Computed values

Task: estimate the r2SCAN result for rhombohedral Sc4Rh2CuAg (space group #166).
Answer: average imaginary part of the interband relative permittivity (800–2500 nm) 24

Q: What does r2SCAN give for SrAuSn2 (space group Cmcm)?
A: The average imaginary part of the interband relative permittivity (800–2500 nm) is 21.

Q: What does r2SCAN give for orthorhombic ZnGe2P (space group #25)?
A: The average imaginary part of the interband relative permittivity (800–2500 nm) is 5.6.

Q: What does r2SCAN give for trigonal Zr2In9 (space group #164)?
A: The average imaginary part of the interband relative permittivity (800–2500 nm) is 43.

Q: What does r2SCAN give for monoclinic Y2Pt2Si (space group #15)?
A: The average imaginary part of the interband relative permittivity (800–2500 nm) is 39.

Q: What does r2SCAN give for orthorhombic Pd6Cu5Sb (space group #65)?
A: The average imaginary part of the interband relative permittivity (800–2500 nm) is 36.

Q: What does r2SCAN give for orthorhombic Rh5Ir6Cu (space group #71)?
A: The average imaginary part of the interband relative permittivity (800–2500 nm) is 130.

Q: What does r2SCAN+rVV10 give for monoclinic ZrTaSe4 (space group #10)?
A: The average imaginary part of the interband relative permittivity (800–2500 nm) is 6.0.